We ran LDA on α-GeSe (Pnma, #62) (+1.5% uniaxial strain along [001]) (remark: doubtful: it relaxed to a cell whose proportions differ from the given one's by over 8%) and found that its mean electron effective mass is 0.20 electron masses.
We ran LDA on Zn<sub>2</sub>PBr (R3m, #160) and found that its shear modulus (Hill average) is 17.15 GPa, its Young's modulus (Hill average) is 45.79 GPa, its elastic constant C11 is 107.0 GPa, its elastic constant C12 is 52.55 GPa, its elastic constant C13 is 17.01 GPa and its elastic constant C33 is 61.18 GPa.
When SrSnBr<sub>4</sub> (P4/nmm, #129) (at 4 GPa) is calculated with r2SCAN+rVV10, the change in volume is -12.23 %.
We ran rev-vdW-DF2 on lacunar spinel Mo<sub>4</sub>AlS<sub>8</sub> (F-43m, #216) (remark: doubtful: it includes the strain energy of another functional's geometry) and found that its formation energy is -1.0 eV per atom.